Compound & Space group & Method & Result \\
\hline
Rb₂ZnGeSe₄ & I-42m & r2SCAN+rVV10 & electron effective mass mn* (density of states) 0.54 m_0; effective density of states for electrons at T = 300 K 1e+19 cm^-3; energy separation to the next conduction band 1.86 eV; hole mass 1.0 m_0; effective hole mass for density of states calculations 2.4 m_0; valence band effective density of states Nv at 300 K 9.4e+19 cm^-3 \\
Cs₂HgPdCl₆ & I4/mmm & hybrid DFT (HSE06) & calculated energy band gap 2.16 eV \\
AcScO2Se & P4mm & DFT (r2SCAN) & E_form -3.29 eV per atom \\
PbP₇ & P2₁/c & DFT (r2SCAN) & second-order elastic constant C11 150 GPa; second-order elastic constant C12 7.8 GPa; second-order elastic constant C13 10.4 GPa; second-order elastic constant C22 54.1 GPa; second-order elastic constant C23 16.1 GPa; second-order elastic constant C33 55.1 GPa \\
Ba₅Pd₂Ag & I4/mcm & DFT (r2SCAN) & per-atom electron population of the occupied Ba(5p) states 6.0; DOS-weighted average of E − EF over occupied Ba 5p states -14.44 eV; per-atom electron population of the occupied Pd(4d) states 9.7; DOS-weighted average of E − EF over occupied Pd 4d states -2.84 eV; per-atom electron population of the occupied Ag(4d) states 9.9; DOS-weighted average of E − EF over occupied Ag 4d states -4.69 eV \\
Ag₆In₅Ga & Immm & DFT (r2SCAN) & volume 19.9 Å³/atom \\
Mo(PO₄)F & C2/m & r2SCAN+U & E_form -2.37 eV per atom \\
PdGeF₆ & P-31c & DFT (r2SCAN) & E_form -2.19 eV per atom \\